formula	symmetry	method	result
SnIrNiLaP	No. 129	DFT (r2SCAN)	quadrupole coupling size (Ni) 6.42 MHz; highest NQR line (Ni) 3.21 MHz; field gradient Vzz (Sn) -17.3 ×10²¹ V/m²; field gradient's asymmetry (Sn) 0.00; field gradient Vzz (P) -2.36 ×10²¹ V/m²; field gradient's asymmetry (P) 0.00
KAsP2O8	No. 148	DFT (r2SCAN)	quadrupole coupling size (As) 2.18 MHz; highest NQR line (As) 1.09 MHz; field gradient Vzz (P) -5.79 ×10²¹ V/m²; field gradient's asymmetry (P) 0.00
Mg2Zn2Ga7 intermetallic	No. 12	DFT (r2SCAN)	quadrupole coupling size (Zn) 6.07 MHz; highest NQR line (Zn) 1.80 MHz
Ba3ScTi2O8 (barium scandium titanium oxide)	No. 164	r2SCAN+U	quadrupole coupling size (Ti) 25.8 MHz; highest NQR line (Ti) 5.53 MHz
Hf2ZrGe (hafnium zirconium germanide)	No. 63	DFT (r2SCAN)	quadrupole coupling size (Zr) 31.8 MHz; highest NQR line (Zr) 9.52 MHz; field gradient Vzz (Ge) 2.77 ×10²¹ V/m²; field gradient's asymmetry (Ge) 0.40; quadrupole coupling size (Ge) 13.1 MHz; highest NQR line (Ge) 2.16 MHz
K3LiBe2H8 (potassium lithium beryllium hydride)	No. 164	DFT (r2SCAN)	quadrupole coupling size (Be) 0.294 MHz; highest NQR line (Be) 0.147 MHz
MgScInTe3 (magnesium scandium indium telluride)	No. 63	r2SCAN+rVV10	quadrupole coupling size (Sc) 10.7 MHz; highest NQR line (Sc) 2.30 MHz; field gradient Vzz (In) 2.08 ×10²¹ V/m²; field gradient's asymmetry (In) 0.56; quadrupole coupling size (In) 38.8 MHz; highest NQR line (In) 6.31 MHz
Ca8CuZn2 intermetallic	No. 8	DFT (r2SCAN)	quadrupole coupling size (Zn) 5.20 MHz; highest NQR line (Zn) 1.51 MHz
SrPdAgSi2 (strontium palladium silver silicide)	No. 119	DFT (r2SCAN)	quadrupole coupling size (Pd) 31.5 MHz; highest NQR line (Pd) 9.46 MHz; field gradient Vzz (Ag) 2.50 ×10²¹ V/m²; field gradient's asymmetry (Ag) 0.00; field gradient Vzz (Si) 0.96 ×10²¹ V/m²; field gradient's asymmetry (Si) 0.13
HfGe2 (hafnium germanide)	No. 180	DFT (r2SCAN)	quadrupole coupling size (Ge) 45.2 MHz; highest NQR line (Ge) 7.29 MHz
ScRbSiSe4	No. 11	r2SCAN+rVV10	quadrupole coupling size (Sc) 16.5 MHz; highest NQR line (Sc) 3.32 MHz; field gradient Vzz (Si) 0.94 ×10²¹ V/m²; field gradient's asymmetry (Si) 0.84
LaRu2RhB2 (lanthanum ruthenium rhodium boride)	No. 65	DFT (r2SCAN)	quadrupole coupling size (Ru) 76.1 MHz; highest NQR line (Ru) 22.0 MHz; field gradient Vzz (Rh) -7.05 ×10²¹ V/m²; field gradient's asymmetry (Rh) 0.34; field gradient Vzz (B) 0.30 ×10²¹ V/m²; field gradient's asymmetry (B) 0.46
Pd2RuTe2 (palladium ruthenium telluride)	No. 72	DFT (r2SCAN)	quadrupole coupling size (Ru) 42.2 MHz; highest NQR line (Ru) 11.7 MHz; field gradient Vzz (Te) -11.0 ×10²¹ V/m²; field gradient's asymmetry (Te) 0.41
HfRb2Sb2O6	No. 12	r2SCAN+rVV10	quadrupole coupling size (Hf) 438 MHz; highest NQR line (Hf) 93.8 MHz; field gradient Vzz (Sb) -33.5 ×10²¹ V/m²; field gradient's asymmetry (Sb) 0.00; quadrupole coupling size (Sb) 440 MHz; highest NQR line (Sb) 132 MHz
Pd8BBi2	No. 12	DFT (r2SCAN)	quadrupole coupling size (Bi) 159 MHz; highest NQR line (Bi) 25.8 MHz
Sn2Fe10NiBa2O22	No. 164	r2SCAN+U	quadrupole coupling size (Ni) 3.09 MHz; highest NQR line (Ni) 1.55 MHz; field gradient Vzz (Sn) 1.27 ×10²¹ V/m²; field gradient's asymmetry (Sn) 0.00
Rb2K4Zn2O5 (rubidium potassium zinc oxide)	No. 12	DFT (r2SCAN)	quadrupole coupling size (Zn) 60.7 MHz; highest NQR line (Zn) 18.0 MHz
Ca2RuCu3Ge4	P-4m2	DFT (r2SCAN)	quadrupole coupling size (Ru) 50.6 MHz; highest NQR line (Ru) 15.2 MHz
VMn2Co intermetallic	No. 123	DFT (r2SCAN)	quadrupole coupling size (Mn) 7.63 MHz; highest NQR line (Mn) 2.29 MHz; field gradient Vzz (Co) 0.13 ×10²¹ V/m²; field gradient's asymmetry (Co) 0.00; quadrupole coupling size (Co) 1.30 MHz; highest NQR line (Co) 0.279 MHz
Ta2V3Al intermetallic	No. 166	DFT (r2SCAN)	quadrupole coupling size (V) 4.80 MHz; highest NQR line (V) 1.03 MHz; field gradient Vzz (Al) -1.55 ×10²¹ V/m²; field gradient's asymmetry (Al) 0.00; quadrupole coupling size (Al) 5.49 MHz; highest NQR line (Al) 1.65 MHz
LaPdAl6 intermetallic	No. 123	DFT (r2SCAN)	quadrupole coupling size (Pd) 53.8 MHz; highest NQR line (Pd) 16.1 MHz
Bi2CoO6 (bismuth cobalt oxide)	No. 136	r2SCAN+U	quadrupole coupling size (Co) 113 MHz; highest NQR line (Co) 24.2 MHz
K2ZnSbH	P21/m	r2SCAN+rVV10	quadrupole coupling size (Sb) 147 MHz; highest NQR line (Sb) 42.8 MHz; field gradient Vzz (H) 0.66 ×10²¹ V/m²; field gradient's asymmetry (H) 0.06; quadrupole coupling size (H) 0.045 MHz; highest NQR line (H) 0.035 MHz
LaPdZn6	P4/mmm	DFT (r2SCAN)	quadrupole coupling size (Pd) 18.2 MHz; highest NQR line (Pd) 5.45 MHz